{"formula": "CH3NHCCH adsorbed on Al/Cu-terminated θ-CuAl2(101)", "xc": "optB88-vdW//rev-vdW-DF2", "remark": "the same calculation in rev-vdW-DF2 missed its lab check on binding energies", "harmonic free energy of adsorption at 10 Pa (200 °C) [eV]": -1.24, "harmonic free energy of adsorption at 10 Pa (300 °C) [eV]": -0.95, "harmonic free energy of adsorption at 10 Pa (400 °C) [eV]": -0.66}
{"formula": "Al(N(CH3)2)Cl2 on the Al-terminated NiAl(100) surface", "xc": "optB88-vdW//rev-vdW-DF2", "remark": "the same calculation in rev-vdW-DF2 missed its lab check on binding energies", "harmonic free energy of adsorption at 10 Pa (200 °C) [eV]": -1.74, "harmonic free energy of adsorption at 10 Pa (300 °C) [eV]": -1.45, "harmonic free energy of adsorption at 10 Pa (400 °C) [eV]": -1.17}
{"formula": "CH2NH/D0_23-ZrAl3(110) (Al-terminated)", "xc": "r2SCAN+rVV10//rev-vdW-DF2", "remark": "the same calculation in rev-vdW-DF2 missed its lab check on binding energies", "harmonic free energy of adsorption at 10 Pa (200 °C) [eV]": -0.58, "harmonic free energy of adsorption at 10 Pa (300 °C) [eV]": -0.31, "harmonic free energy of adsorption at 10 Pa (400 °C) [eV]": -0.04}
{"formula": "CH3C(O)CHCCH2 adsorbed on Al/Cu-terminated η2-CuAl(001) (axes b < c < a)", "xc": "RPBE//rev-vdW-DF2", "remark": "the same calculation in rev-vdW-DF2 missed its lab check on binding energies", "harmonic free energy of adsorption at 10 Pa (200 °C) [eV]": -0.58, "harmonic free energy of adsorption at 10 Pa (300 °C) [eV]": -0.27, "harmonic free energy of adsorption at 10 Pa (400 °C) [eV]": 0.03}